Formula & Symmetry & Functional & Calculated smallest direct gap [eV] \\
\hline
cubic Cs$_3$SeO$_4$F & P-43m & hybrid DFT (HSE06) & 5.918 \\